Within r2SCAN, a Ga atom (bonded to 5 O; 2.39 Å from the defect) at an O vacancy (charge +2; the missing O was bonded to 3 Ga; nearest metals Ga at 2.1 Å, Ga at 2.4 Å, Ga at 3.0 Å, Ga at 3.2 Å and Ga at 3.5 Å) in a-Ga₂O₃ (remark: not checked against measurements; a learned potential made the glass; the structure isn't a minimum in HSE06; includes a lasting rearrangement of the glass; without the cell's charged background, about 0.2 eV higher per unit of positive charge; with the core hole its sign may differ) is found to have an initial-state Ga 1s binding-energy shift (relative to its element's mean in the defect-free film) of 0.08 eV and an initial-state Ga 1s binding-energy shift (relative to the same atom without the defect) of 0.10 eV. Within r2SCAN, a Ga atom (with a share of the trapped electrons; neighbours O at 1.84, 1.89 and 1.92 Å; nearest metal In at 2.62 Å; 3.68 Å from the defect) at interstitial H (charge -1; as a hydroxyl; nearest metals Ga at 2.4 Å, Zn at 2.5 Å, In at 2.5 Å, Zn at 3.0 Å and In at 3.0 Å) in amorphous InGaZnO4 of low density (4.75 g/cm³) (remark: not checked against measurements; a learned potential made the glass; it may ionize in a larger cell; metals trap two of the electrons, and in HSE06 such forms are almost never as stable as charge +1; without the cell's charged background, about 0.2 eV higher per unit of positive charge; with the core hole its sign may differ) is found to have an initial-state Ga 1s binding-energy shift (relative to its element's mean in the defect-free film) of -0.30 eV and an initial-state Ga 1s binding-energy shift (relative to the same atom without the defect) of -0.64 eV. Within r2SCAN, a Ga atom (bonded to 4 O; 2.90 Å from the defect) at an O vacancy (charge +2; the missing O was bonded to 1 In and 2 Ga; nearest metals Ga at 2.4 Å, In at 2.5 Å, Ga at 2.9 Å, Ga at 2.9 Å and Ga at 3.3 Å) in amorphous InGaZnO_x (In/Ga/Zn molar ratio 1/4/1) (remark: not checked against measurements; a learned potential made the glass; without the cell's charged background, about 0.2 eV higher per unit of positive charge; with the core hole its sign may differ) is found to have an initial-state Ga 1s binding-energy shift (relative to its element's mean in the defect-free film) of 0.15 eV and an initial-state Ga 1s binding-energy shift (relative to the same atom without the defect) of 0.16 eV. A Ga atom (bonded to 5 O; 3.82 Å from the defect) at interstitial H (charge -1; as a hydroxyl; nearest metals Zn at 2.3 Å, Ga at 2.4 Å, Ga at 2.4 Å, In at 2.8 Å and In at 2.9 Å) in amorphous InGaZnO_x (In/Ga/Zn molar ratio 2/2/1) was studied in r2SCAN (remark: not checked against measurements; a learned potential made the glass; it may ionize in a larger cell; metals trap two of the electrons, and in HSE06 such forms are almost never as stable as charge +1; without the cell's charged background, about 0.2 eV higher per unit of positive charge; with the core hole its sign may differ), where its initial-state Ga 1s binding-energy shift (relative to its element's mean in the defect-free film) equals -0.04 eV and its initial-state Ga 1s binding-energy shift (relative to the same atom without the defect) equals -0.05 eV.